Computed values

Calculations on the surface reaction CH3C* + O* ⟶ CH2C* + OH* on the Pt(111) slab with rev-vdW-DF2 (remark: not checked against measurements) yield an energy change of the surface reaction, each species adsorbed on its own of 0.38 eV.
Calculations on rocksalt-structured GaN with 4.17% of its cation sites taken by Ca and 4.17% by Si (no applied stress, one SQS realization with cell contents Ga44Ca2Si2N48) with HSE06 on r²SCAN+rVV10 geometries (remark: this method missed its lab check) yield a theoretical energy gap (counting any defect levels) of 1.80 eV.
Calculations on the reaction RuF5(g) + e⁻ → RuF4⁺(g) + F(g) + 2e⁻ with ωB97M-V//ωB97X-D3(BJ) (remark: not checked against measurements; a ground state's spin is unsure) yield a thermochemical reaction threshold ΔE(0 K) of 14.06 eV.
With DFT-r2SCAN, we obtain for an O atom (bonded to 4 Zn at 1.91 to 2.21 Å) in amorphous In-Ga-Zn oxide (In:Ga:Zn = 3:1:2) (defect-free, quenched sample 1) (remark: such values missed their lab check; a learned potential made the glass; the sign means little, as η is near 1) a ¹⁷O quadrupolar coupling constant C_Q of 2.23 MHz and an electric-field-gradient (EFG) asymmetry η of 0.99.